According to HSE06, Ti2RhPdGa2 [P-6m2] has a density of electronic states g(E) within roughly 0.2 eV on either side of the Fermi level of 0.351 states/eV per atom.

At the PBEsol level, YFe2Si2 [I4/mmm] shows a density of electronic states g(E) within roughly 0.2 eV on either side of the Fermi level of 0.948 states/eV per atom, a G_H of 86.89 GPa, a Hill-averaged Young's modulus of 219.5 GPa, a single-crystal elastic constant C11 of 264.1 GPa, a single-crystal elastic constant C12 of 94.19 GPa and a single-crystal elastic constant C13 of 111.1 GPa.

At the PBEsol level, Hf4GaPC2 [P-6m2] shows a density of electronic states g(E) within roughly 0.2 eV on either side of the Fermi level of 0.376 states/eV per atom, a G_H of 112.5 GPa, a Hill-averaged Young's modulus of 275.0 GPa, a single-crystal elastic constant C11 of 304.6 GPa, a single-crystal elastic constant C12 of 84.19 GPa and a single-crystal elastic constant C13 of 105.3 GPa.

At the HSE12 level, La2PtAgZn4 [Amm2] shows a density of electronic states g(E) within roughly 0.2 eV on either side of the Fermi level of 0.382 states/eV per atom.